We ran GGA-PBEsol on ZnBeSe2 in P3m1 (+4.5% [1-100]/[0001] shear strain) and found that its mean NN distance is 2.279 Å, its d_min(Zn–first shell) is 2.389 Å and its first-shell Zn bond distance (max.) is 2.428 Å.
When Al3NPAs in P3m1 (ε_biax = +2% in the (0001) plane, all other strains zero) is calculated with MACE-MPA-0 (machine-learned potential), the strain-induced change in total energy is 8.536 meV per atom and the mean in-plane stress (negative in compression) is 3.746 GPa.
When NbHfGe2O8 in P-4m2 (at p = 1.5 GPa) is calculated with GGA-PBE, the cell parameter a is 3.481 Å, the unit-cell parameter c is 10.71 Å, the mass per unit volume is 6.970 g/cm³, the mean NN distance is 1.953 Å, the d_min(Hf–first shell) is 1.994 Å and the first-shell Hf bond distance (max.) is 1.994 Å.
When MoWTe4 in P-6m2 (ε_biax = -1.5% in the (0001) plane) is calculated with HSE06@PBE, the computed E_gap is 1.06 eV.
When hexagonal WSi2 in P6222 is calculated with PET-OMAD-S (machine-learned potential), the energy relative to the MoSi2-type phase is 58.06 meV per atom.
When LiKF2 in P4/mmm is calculated with GGA-PBEsol, the mean atomic volume is 14.9 Å^3/atom.
When double perovskite AgK2SbCl6 (at p = 1 GPa) is calculated with GLLB-SC, the computed E_gap is 2.07 eV.
We ran DFT-LDA on Zr2NbScH6 in Amm2 (at p = 1.5 GPa) and found that its N(E) within ~0.2 eV of EF is 0.569 states/eV per atom.